Computed values

compound & symmetry & system & method & remark & result \\
\hline
orthorhombic Ta$_{3}$N$_{5}$ & - & K replacing Ta, Wyckoff position 8f, coordinated by 6 N at 2.09 Å on average & HSE06 hybrid DFT & - & nearest-neighbour K–N distance, charge state -4 2.25 Å; K displacement from the ideal lattice site, charge state -4 0.26 Å \\
Si$_{2}$CN$_{4}$ & No. 41 & K interstitial & r2SCAN meta-GGA & this charge state isn't settled & nearest-neighbour K–N distance, charge state -1 2.61 Å; nearest-neighbour K–N distance, charge state -3 2.67 Å \\
ordered In$_{0.125}$Al$_{0.875}$N & No. 8 & K interstitial, ordered phase of the alloy & DD-RSH-CAM & this charge state isn't settled & nearest-neighbour K–N distance, charge state +1 2.19 Å; nearest-neighbour K–N distance, charge state -1 2.26 Å \\
ScAl7N8 & Cm & K on Sc's site, an ordered alloy & DD-RSH-CAM & - & nearest-neighbour K–N distance, charge state -1 2.26 Å; K displacement from the ideal lattice site, charge state -1 0.25 Å; nearest-neighbour K–N distance, charge state -2 2.34 Å; K displacement from the ideal lattice site, charge state -2 0.22 Å \\